Compound	Space group	Functional	Remark	Mixing energy relative to InTaO$_4$ and FeTaO$_4$ in the C2/m structure [meV atom⁻¹]
InFeTa2O8	Cm	HSE	doubtful: it includes the strain energy of another functional's geometry	16.73